DFT results

According to SevenNet-0 (machine-learned potential), Cd4Rb3CsO2Se4 (P1, No. 1) has a formation energy of -0.99 eV per atom.

At the hybrid DFT (HSE06) level, Al4InP3As2 (Imm2, No. 44) shows a volume of 22.4 Å³ per atom.

At the AM05 level, Cd8SeTe7 (Fmm2, No. 42) shows a calculated widest gap near the Fermi level of 0.666 eV and a calculated gap between filled and empty levels of 0.666 eV.

According to DFT-PBEsol, a neutral Cu vacancy defect (12-fold site) in Cu2Si (P-62m, No. 189) (supercell size: 27 atoms) has a density of states within about 0.4 eV of the Fermi level of 0.267 states/eV per atom.

At the vdW-DF-cx level, the (001) surface of NbNiSi (Pnma) (14.0 Å film) shows a density of states within about 0.2 eV of the Fermi level of 0.795 states/eV per atom.

According to MACE-MPA-0 (machine-learned potential), a neutral Ca vacancy defect (12-fold site) in Zn2Au2Ca3Sb4 (P-3m1, No. 164) (44-atom supercell, referenced to the pure elements) has a formation energy of 2.72 eV.

At the DFT (r2SCAN) level, Cs3Rb2I5 (C2/m) shows a formation energy of -1.88 eV per atom.

At the DFT-PBEsol level, In-site Zn (8-fold site) in In5Ru4La9 (I4/mmm, No. 139) (substitution level 1/10) shows a density of states within about 0.4 eV of the Fermi level of 0.827 states/eV per atom.